{"formula": "In2GaP3", "sg": "P3m1", "xc": "PBEsol", "remark": "without LO-TO splitting", "ω_max(Γ) [cm-1]": 357}
{"formula": "Ta3TiW2C3", "sg": "P3m1", "xc": "PBEsol", "remark": "without LO-TO splitting", "ω_max(Γ) [cm-1]": 678}
{"formula": "LaAg4In", "sg": "Cmmm", "xc": "HSE03", "remark": "without LO-TO splitting", "ω_max(Γ) [cm-1]": 189}
{"formula": "MgHfAu2", "sg": "Fm-3m", "case": "on the lattice of MgHfPd2", "xc": "PBEsol", "remark": "without LO-TO splitting", "ω_max(Γ) [cm-1]": 279}
{"formula": "ReO3-type WO3", "case": "+2.4% biaxial strain in the (111) plane", "xc": "HSE06", "remark": "without LO-TO splitting", "ω_max(Γ) [cm-1]": 570}
{"formula": "TaRh2Zn", "sg": "Pmmm", "xc": "PBEsol", "remark": "without LO-TO splitting", "ω_max(Γ) [cm-1]": 215}
{"formula": "Mo3PtS7Te", "sg": "P3m1", "xc": "HSE06+D3(BJ)", "remark": "without LO-TO splitting", "ω_max(Γ) [cm-1]": 489}
{"formula": "AgSbS", "sg": "C2/m", "case": "at 6 GPa", "xc": "r²SCAN", "remark": "without LO-TO splitting", "ω_max(Γ) [cm-1]": 304}
{"formula": "RuPb2", "sg": "I4/mcm", "case": "at 6 GPa", "xc": "r²SCAN", "remark": "without LO-TO splitting", "ω_max(Γ) [cm-1]": 199}
{"formula": "WHf3S8", "sg": "P-6m2", "xc": "rVV10", "remark": "without LO-TO splitting", "ω_max(Γ) [cm-1]": 388}
{"formula": "CoAgTe4", "sg": "P2/m", "xc": "HISS", "remark": "without LO-TO splitting", "ω_max(Γ) [cm-1]": 263}
{"formula": "HfAlC2", "sg": "P4/mmm", "case": "-2.4% uniaxial strain along [001]", "xc": "HISS", "remark": "without LO-TO splitting", "ω_max(Γ) [cm-1]": 736}
{"formula": "TaRh", "sg": "Pnma", "xc": "PBEsol", "remark": "without LO-TO splitting", "ω_max(Γ) [cm-1]": 217}
{"formula": "HfZrNb2Ge2", "sg": "I4mm", "xc": "PBEsol", "remark": "without LO-TO splitting", "ω_max(Γ) [cm-1]": 290}
{"formula": "ICl3", "sg": "P-1", "xc": "r2SCAN+D3(BJ)", "remark": "without LO-TO splitting", "ω_max(Γ) [cm-1]": 340}
{"formula": "MnTiNbAu", "sg": "P4mm", "xc": "PBEsol", "remark": "without LO-TO splitting", "ω_max(Γ) [cm-1]": 255}
{"formula": "Ca2OTe", "sg": "P4/nmm", "xc": "PET-OMAD-S (machine-learned potential)", "remark": "without LO-TO splitting", "ω_max(Γ) [cm-1]": 417}
{"formula": "Nb3W2Mo", "sg": "P2/m", "xc": "PET-OMat-S (machine-learned potential)", "remark": "without LO-TO splitting", "ω_max(Γ) [cm-1]": 232}
{"formula": "SnGeSiO6", "sg": "P312", "xc": "r²SCAN", "remark": "without LO-TO splitting", "ω_max(Γ) [cm-1]": 785}
{"formula": "RuNiMgGa", "sg": "F-43m", "xc": "HSE06", "remark": "without LO-TO splitting", "ω_max(Γ) [cm-1]": 338}
{"formula": "CsLuSeTe", "sg": "R3m", "xc": "r²SCAN", "remark": "without LO-TO splitting", "ω_max(Γ) [cm-1]": 158}
{"formula": "Rb2SnZn2Te4", "sg": "C2/m", "xc": "r²SCAN", "remark": "without LO-TO splitting", "ω_max(Γ) [cm-1]": 195}
{"formula": "CdHg2Zn3S6", "sg": "Pmm2", "xc": "PET-OMat-S+D3(BJ) (machine-learned potential)", "remark": "without LO-TO splitting", "ω_max(Γ) [cm-1]": 307}
{"formula": "Zr5Co", "sg": "P4/mmm", "case": "+4.5% shear strain between [100] and [001]", "xc": "EAM (force field)", "remark": "without LO-TO splitting", "ω_max(Γ) [cm-1]": 223}
{"formula": "Cd3HgSTe3", "sg": "P3m1", "xc": "SOGGA11", "remark": "without LO-TO splitting", "ω_max(Γ) [cm-1]": 257}
{"formula": "Na2MnSnCl6", "sg": "R3", "xc": "HISS", "remark": "without LO-TO splitting", "ω_max(Γ) [cm-1]": 253}
{"formula": "TlMgCuS2", "sg": "P2/c", "case": "at 1.5 GPa", "xc": "r²SCAN", "remark": "without LO-TO splitting", "ω_max(Γ) [cm-1]": 406}
{"formula": "ZnIr2Se4", "sg": "Fd-3m", "xc": "PBEsol", "remark": "without LO-TO splitting", "ω_max(Γ) [cm-1]": 256}
{"formula": "Rb2Ag2TiSe4", "sg": "C222", "xc": "MACE-MPA-0 (machine-learned potential)", "remark": "without LO-TO splitting", "ω_max(Γ) [cm-1]": 288}
{"formula": "Na5PS", "sg": "P4/mmm", "xc": "PBEsol", "remark": "without LO-TO splitting", "ω_max(Γ) [cm-1]": 237}
{"formula": "HfPtPdZn", "sg": "I-4m2", "xc": "PBEsol", "remark": "without LO-TO splitting", "ω_max(Γ) [cm-1]": 188}
{"formula": "CrMoPt8", "sg": "P4/m", "xc": "PET-OMat-S (machine-learned potential)", "remark": "without LO-TO splitting", "ω_max(Γ) [cm-1]": 197}